We ran HISS on a Ga dangling bond back-bonded to three N atoms near the interface of SiO2 on the polar faces of Al0.25Ga0.75N (0.6 Å into the Al0.25Ga0.75N from interface 1, the metal face, (0001), of Al0.25Ga0.75N against SiO2, total charge 0, reaction: among the atoms of Ga• + HF, a step that breaks F-H and forms Al-F and O-H) (remark: one path at one site in one model; an end point may not be fully relaxed; the start is hardly a minimum; not checked against measurements) and found that its E_IS relative to neutral DB + HF(g) is -0.49 eV.